Simulation summary

bilayer with BiOI on top of GaTe by r²SCAN+rVV10 -> areal binding energy 11.4 meV/Å^2, interlayer separation 3.85 Å, interlayer dipole step -0.0575 eV
bilayer with HfSSe on top of Mo<sub>x</sub>W<sub>1−x</sub>S<sub>2</sub> (x = 0.75) by r²SCAN+rVV10 -> areal binding energy 15.9 meV/Å^2, interlayer separation 3.40 Å, interlayer dipole step 0.0129 eV